We ran r2SCAN on Y on C's site in Si2CN4 (Aea2) and found that its unpaired electron count at charge +3 is 0.0, its unpaired electron count at charge +2 is 1, its unpaired electron count at charge +1 is 0.0, its unpaired electron count at charge 0 is 1, its unpaired electron count at charge -1 is 0.0 and its on-site magnetic moment of Y in the +2 charge state, integrated over the PAW sphere is -0.01 Bohr magnetons.
We ran r2SCAN on an Ir atom occupying a B lattice site (Ir_B) in monoclinic Al7BN8 (Cm) (an ordered alloy) (remark: the spin is unsure) and found that its unpaired electron count at charge +2 is 0.0, its unpaired electron count at charge +1 is 1, its unpaired electron count at charge 0 is 2, its unpaired electron count at charge -3 is 1, its unpaired electron count at charge -4 is 0.0 and its on-site magnetic moment of Ir in the +1 charge state, integrated over the PAW sphere is 0.56 Bohr magnetons.
When interstitial K in alpha-quartz GeO2 (P3121) is calculated with r2SCAN (remark: a lower state may be missing), the unpaired electron count at charge +1 is 0.0 and the unpaired electron count at charge 0 is 1.
When interstitial Mo in orthorhombic Sb2Se3 (Pnma) is calculated with r²SCAN+rVV10 (remark: the spin is unsure; a lower state may be missing), the unpaired electron count at charge +6 is 0.0, the unpaired electron count at charge +5 is 1, the unpaired electron count at charge +4 is 2, the unpaired electron count at charge +3 is 3, the unpaired electron count at charge -2 is 2 and the unpaired electron count at charge -3 is 1.
When a vanadium atom occupying a Ti lattice site in tetragonal BaTiO3 (P4mm) is calculated with r2SCAN (remark: the perfect host is probably unstable at 0 K), the unpaired electron count at charge +1 is 0.0, the unpaired electron count at charge 0 is 1, the unpaired electron count at charge -1 is 2, the unpaired electron count at charge -2 is 3, the on-site magnetic moment of V in the 0 charge state, integrated over the PAW sphere is 0.92 Bohr magnetons and the on-site magnetic moment of V in the -1 charge state, integrated over the PAW sphere is 1.68 Bohr magnetons.
When a Ru atom occupying a Zr lattice site (Ru_Zr) in rhombohedral ordered PbZr0.5Ti0.5O3 (R3m) is calculated with r2SCAN (remark: the spin is unsure), the unpaired electron count at charge +4 is 0.0, the unpaired electron count at charge +3 is 1, the unpaired electron count at charge +2 is 2, the unpaired electron count at charge +1 is 3, the unpaired electron count at charge 0 is 2 and the unpaired electron count at charge -1 is 1.
We ran r2SCAN on Nb on Al's site in CuAu-ordered GaAlAs2 (P-4m2) (an ordered alloy) (remark: the spin is unsure) and found that its unpaired electron count at charge +2 is 0.0, its unpaired electron count at charge +1 is 1, its unpaired electron count at charge 0 is 2, its on-site magnetic moment of Nb in the +1 charge state, integrated over the PAW sphere is 0.71 Bohr magnetons and its on-site magnetic moment of Nb in the 0 charge state, integrated over the PAW sphere is 1.32 Bohr magnetons.
When a W atom occupying an Al lattice site (W_Al) in cubic ordered AlSb0.125As0.875 (F-43m) (an ordered alloy, on the 16e site with 3 As + 1 Sb neighbours at a mean 2.49 Å) is calculated with r2SCAN (remark: the spin is unsure), the unpaired electron count at charge +1 is 2, the unpaired electron count at charge 0 is 3, the on-site magnetic moment of W in the +1 charge state, integrated over the PAW sphere is 1.65 Bohr magnetons and the on-site magnetic moment of W in the 0 charge state, integrated over the PAW sphere is 2.17 Bohr magnetons.
We ran r²SCAN+rVV10 on an As atom occupying a Ga lattice site (As_Ga) in tetragonal ordered Ga0.5Al0.5Sb (P-4m2) (an ordered alloy) and found that its unpaired electron count at charge +2 is 0.0, its unpaired electron count at charge +1 is 1, its unpaired electron count at charge 0 is 0.0 and its on-site magnetic moment of As in the +1 charge state, integrated over the PAW sphere is 0.05 Bohr magnetons.
We ran r²SCAN+rVV10 on the Fe interstitial (Fe_i) in cubic ordered InAs0.25P0.75 (P-43m) (an ordered alloy) (remark: a lower state may be missing) and found that its unpaired electron count at charge +2 is 4, its unpaired electron count at charge +1 is 3, its on-site magnetic moment of Fe in the +2 charge state, integrated over the PAW sphere is 3.23 Bohr magnetons and its on-site magnetic moment of Fe in the +1 charge state, integrated over the PAW sphere is 2.81 Bohr magnetons.
We ran r2SCAN on the Ag interstitial (Ag_i) in LiNbO3-type LiTaO3 (remark: a lower state may be missing; the spin is unsure; the guest may have taken a host atom's site) and found that its unpaired electron count at charge +5 is 0.0, its unpaired electron count at charge +4 is 1, its unpaired electron count at charge +3 is 2, its unpaired electron count at charge +2 is 1, its unpaired electron count at charge +1 is 0.0 and its on-site magnetic moment of Ag in the +4 charge state, integrated over the PAW sphere is 0.30 Bohr magnetons.